{"compound": "Ca2Pt3O8", "space_group": "R-3m", "method": "DFT-PBE", "magnetic moment [Bohr magnetons per atom]": 0.00}
{"compound": "TlP6Cl", "space_group": "Cm", "method": "r2SCAN+rVV10", "magnetic moment [Bohr magnetons per atom]": 0.00}
{"compound": "Sr2ZrGeO6", "space_group": "P4/mbm", "method": "DFT-r2SCAN", "magnetic moment [Bohr magnetons per atom]": 0.00}
{"compound": "tetragonal Pb3Ba5", "space_group": "I4/mcm", "method": "r2SCAN+rVV10", "magnetic moment [Bohr magnetons per atom]": 0.00}
{"compound": "orthorhombic In3BrCl2", "space_group": "Cmcm", "method": "r2SCAN+rVV10", "magnetic moment [Bohr magnetons per atom]": 0.00}
{"compound": "monoclinic CuLaLi2As2", "space_group": "C2/m", "method": "DFT-PBE", "magnetic moment [Bohr magnetons per atom]": 0.00}
{"compound": "cubic trisilver arsenate (Ag3AsO4)", "space_group": "P-43n", "method": "DFT-r2SCAN", "magnetic moment [Bohr magnetons per atom]": 0.00}
{"compound": "rhombohedral strontium fluorotitanate (SrTiF6)", "space_group": "R-3m", "method": "DFT-PBEsol", "magnetic moment [Bohr magnetons per atom]": 0.00}